ωB97M-V/SMD//B3LYP-D4 gives the earliest transition state on the aqueous H3PO4 reaction path that cleaves the Mo-N bond of the oxidised Mo nitride surface cluster MoO2(OH)-NHMoO2OH (3 further explicit waters, etchant at 1 mol/L, a path on which the metal first binds the new group; at this point: Mo-O forms) a Wiberg bond order (WBO) of the molybdenum–nitrogen bond to the leaving group of 0.41, a net atomic charge of the molybdenum centre from intrinsic atomic orbitals of 1.88 e, an IAO charge on the leaving N of -0.94 e and a Wiberg bond index of the forming Mo–O bond of 0.04.

ωB97M-V/SMD//B3LYP-D4 gives the intermediate in the aqueous cleavage of the Mo-N bond of MoO2(OH)-NHMoO2OH (a cluster model of the oxidised surface of a nitride of Mo) by HF (3 further explicit waters, etchant at 1 mol/L, a path on which the metal first binds the new group; at this point: with the bond whole and a new group other than water on the metal) a Wiberg bond order (WBO) of the molybdenum–nitrogen bond to the leaving group of 0.46, a net atomic charge of the molybdenum centre from intrinsic atomic orbitals of 1.90 e, an IAO charge on the leaving N of -0.93 e and a new-bond Mo–F Wiberg index of 0.61.